First-principles data

We ran r²SCAN on r²SCAN+rVV10 geometries on a surface Co atom (bonded to 9 Co, and to Cl of the adsorbate; 0.1 Å above the adsorbate-free surface's top heavy atom; one of 3 alike) beside the adsorbed product of the step MoO2Cl2 → MoO2Cl* + Cl* on Co(0001) (clean surface) (coverage 1.19 per nm²) (remark: the product may have lower forms) and found that its initial-state Bader charge of Co (no core hole) is 0.13 e, its Q_Bader of Co (final state, incl. core-hole charge) is 0.00 e, its site-resolved Co spin moment in the electronic ground state is 1.86 Bohr magnetons, its spin magnetic moment localised on the cobalt site with the core-level vacancy present is 0.53 Bohr magnetons and its initial-state ΔBE(Co 2p3/2) range across like atoms (max − min) is 0.07 eV.